We ran PBEsol on CoPt2IrTe6 in R3m and found that its formation energy from the elements is -0.27 eV per atom.
We ran r2SCAN on Cu3AlO6 in Pmma and found that its formation energy from the elements is -1.22 eV per atom.